DFT results

Compound  Space group  Case  Method  Remark  Result
Mo9NiSi6  I-42m  -  DFT-r2SCAN  -  mass per unit volume 8.13 g/cc; decomposition energy (negative if stable) 41 meV/atom; cohesive energy (E_coh) 5.59 eV per atom; DOS at EF 0.52 per eV per atom
Cs2CdGeTe4  I-42m  -  MPB, on r2SCAN+rVV10 with the gap of HSE06  the shortest wavelength that was tried  shortest anomalous-dispersion wavelength λ_min of a waveguide 971 nm
GdPt2In7  No. 139  -  Meep, on r2SCAN  -  dense L/S contrast of the mask 93.1 %; mask-induced best-focus difference between two pitches 13.0 nm
Heusler Cu2ZrAl  -  -  r2SCAN with the coupling to phonons  -  linear specific heat coefficient at the r2SCAN level 3.96 mJ/(mol K²)
In3AsTe6  P-1  start: r²SCAN  GW (G₀W₀@r2SCAN)  -  computed electronic band gap 0.83 eV
TlPb2Se3  No. 71  -  r2SCAN+rVV10  -  shear modulus 19 GPa; modulus of elasticity 50 GPa
BiPtTe  No. 198  -  phonons alone in r2SCAN, at 300 K  -  electron mean free path λ at 300 K (r2SCAN) 6.5 nm
Y3C2  P-3m1  -  r2SCAN, intrinsic part, bands filled at 300 K  -  SHC for spin along the spin-current direction (r2SCAN) 2 ħ/e S/cm; spin Hall conductivity (r2SCAN) 3 ħ/e S/cm
ordered Hf0.25Zr0.75  No. 194  -  DFT-r2SCAN  -  magnetization M 0.00 μB per atom
BeAl2S4  No. 121  -  phonons at Γ and the response to a field (r2SCAN)  -  static relative permittivity supplied to AMSET 7.3; effective energy of the polar optical phonons 57 meV
K3GaTe3  No. 14  -  DFT-r2SCAN  -  bulk elastic modulus 15 GPa
Cd4ZnS5  R3m  -  r2SCAN+rVV10  -  bulk elastic modulus 65 GPa